Calculated properties

Formula & System & Method & Remark & Result \\
\hline
bare (001) surface of monoclinic WO3 & etch step F2(g) → F (on 1 O) + F (on 1 W) (F2 breaking its F-F bond), 1.08 nm² cell & r²SCAN+rVV10 & - & TS Bader partial charge on the reacting W atom 3.17 e; TS Bader partial charge on the reacting O atom -0.69 e \\
bare tetragonal W2N(001), of the β-Mo2N type & etch step *NH + HF(g) → F (on 1 W) + *NH-H (HF splitting its H-F bond; once the site has reacted with 1 HF), 1.46 nm² cell & r²SCAN+rVV10 & the saddle covers only a later part of the step; the surface is metastable, as it has a lower form & TS Bader partial charge on the reacting W atom 0.77 e; TS Bader partial charge on the reacting N atom -1.36 e; TS Bader partial charge on the reacting F atom -0.78 e; TS Bader partial charge on the reacting H atom 0.76 e \\